monoclinic ZrO2 [P2_1/c], Ti–O defect pair (Ti(Zr)–O(i)), charge +1, spin 1/2, about C1 symmetry, nucleus: Zr with 8 O at 2.05 to 2.78 Å, 2.78 Å from the atom with the most spin by DD-PBE0 on HSE06 geometries (remark: the isotropic part lacks core polarization) => axial ⁹¹Zr hyperfine coupling b (A∥ = a + 2b) -1.76 MHz
HfZrO4 [Pc], Si on Hf's site next to interstitial O, polar orthorhombic phase, Hf and Zr in alternate (001) planes, charge -1, spin 1/2, about C1 symmetry, nucleus: Zr with 8 O at 2.10 to 2.39 Å, 2.14 Å from the atom with the most spin by DD-PBE0 on HSE06 geometries (remark: this charge is never the stable one; the isotropic part lacks core polarization) => axial ⁹¹Zr hyperfine coupling b (A∥ = a + 2b) -0.42 MHz